DFT results

Ga<sub>4</sub>Ge<sub>2</sub>SeS [I-4, no. 82] by r2SCAN => effective mass of electrons 0.07 m0
FePdNi<sub>4</sub> [C2/m, no. 12] by PBEsol => DOS within ~0.2 eV of E<sub>F</sub> 0.912 states/eV per atom, spin polarisation in the vicinity of the Fermi level -65.98 %, maximum spin magnetic moment on a single atom 2.873 μB
SrGa<sub>2</sub>B<sub>2</sub>O<sub>7</sub> [R32, no. 155], Ge<sub>B</sub>, 1 in 8 by PBEsol (remark: doubtful) => calculated maximum gap around the Fermi energy 1.748 eV
RbICl [P-1], (100) surface, 4.6 Å film by r2SCAN+D3(BJ)-ATM => specific surface energy 0.22 J m-2
Fe5Co3Pd2 [P4/mmm], (101) surface, 10.8 Å film by PBEsol => specific surface energy 2.53 J m-2
LaCrF<sub>6</sub> [Fm-3m, no. 225], S<sub>F</sub>, 1 in 24 by HSE06 => calculated maximum gap around the Fermi energy 2.484 eV, calculated E<sub>gap</sub> (HOMO-LUMO) 2.007 eV, net spin magnetisation per cell 11 μB, maximum spin magnetic moment on a single atom 2.853 μB
NiCu6Zn [P4/mmm], neutral Ni vacancy, 32-atom cell by vdW-DF3-opt1 => DOS within ~0.4 eV of E<sub>F</sub> 0.380 states/eV per atom
CaIrO<sub>4</sub> [P2<sub>1</sub>/c, no. 14], Os<sub>Ir</sub>, 1 in 4 by r2SCAN+D3(BJ)-ATM (remark: doubtful: it includes the strain energy of another functional's geometry) => substitution energy -1.95 eV